Computed values

| compound | system | theory | remark | defect charge q stable over the whole In0.5Ga0.5As bandgap [e] |
|---|---|---|---|---|
| interstitial H near the interface of Al2O3 on cation-terminated In0.5Ga0.5As(001) | 5.1 Å into the amorphous Al2O3 from interface 1, the upper cation-terminated (001) face of In0.5Ga0.5As against Al2O3, bonded to 1 O at charge +1, bonded to 2 Al at charge -1 | HISS | one site in one model; shallow levels aren't counted; includes a wider rearrangement of the stack | 1 |